Calculated properties

With r2SCAN+rVV10, we obtain for germanium (111), monolayer hydrogen-terminated (one H per top Ge atom), after 2.4 H per nm² are replaced by chlorine (1.25 nm² cell) (remark: from a provisional projection) an initial-state average ICOHP of the back bonds to Ge left unbroken, for surface Ge that gains 1 added Cl neighbours of -5.29 eV and a mean ICOHP of the intact Ge–Ge back bonds after modification, for surface Ge bonded to 1 added Cl of -5.28 eV.